Computed values

crystal	case	functional	remark	result
the reaction CHCHC(C)O* → CCHC(C)O* + H* on Ru(10-15)	-	optB88-vdW//rev-vdW-DF2	not checked against measurements	reaction energy at infinite separation of the adsorbed species -0.31 eV
decomposition of surface-bound COH to surface-bound CO and hydrogen adatom on Mo(321)	-	RPBE//rev-vdW-DF2	not checked against measurements	reaction energy at infinite separation of the adsorbed species -1.24 eV
(101) face of α-cristobalite (SiO2) bearing 4.9 OCH3 groups per square nanometer	reaction SiMe3(NMe2) → SiMe3* + NMe2* (opening one of the surface's Si-O bonds; SiMe3(NMe2) = (dimethylamino)trimethylsilane), simulation cell cross-section 1.63 nm²	ωB97M-V//r2SCAN+rVV10	not checked against measurements	reaction energy from the separated reactants to the adsorbed products, with the surface annealed 1.65 eV